When a nanosheet of orthorhombic GeS [Pnma] (thickness 1 layer) is calculated with DFT-LDA (remark: doubtful: it includes the strain energy of another functional's geometry), the heat of formation is -0.2 eV/atom.